Simulation summary

L12 Al3Ti, uniaxial [110] strain of -1% by DFT-HSE06 → calculated band gap 0.0 eV; vs measured: unstrained Al3Ti (phase not stated): band gap 0 eV (metallic, no gap)